r2SCAN run on β-Ga₂O₃:P (C2/m, [P] = 6.3×10²⁰ cm⁻³, on 1.67% of Ga sites), neutral dopants periodically arranged on Cs sites with 4-fold oxygen coordination, undoped lattice constants from r2SCAN, SOC omitted (remark: the same calculation in HSE06 missed its lab check) finished: optical effective mass along a (undoped host with as many electrons in rigid bands) = 0.470 m_e, optical effective mass along b (undoped host with as many electrons in rigid bands) = 0.454 m_e, optical effective mass normal to a and b (undoped host with as many electrons in rigid bands) = 0.448 m_e